First-principles data

- AcBi2Li3 in P-3m1, no. 164: PBEsol elastic constant C44 27.38 GPa, Poisson's ratio (Hill average) 0.218, longitudinal speed of sound in a polycrystal 3.163 km/s, transverse speed of sound in a polycrystal 1.900 km/s, elastic Debye temperature 213.7 K
- Ba2Pt6SiAs in R-3m: MACE-MPA-0 (machine-learned potential) elastic constant C44 23.78 GPa, Poisson's ratio (Hill average) 0.374, longitudinal speed of sound in a polycrystal 3.605 km/s, transverse speed of sound in a polycrystal 1.616 km/s, elastic Debye temperature 194.7 K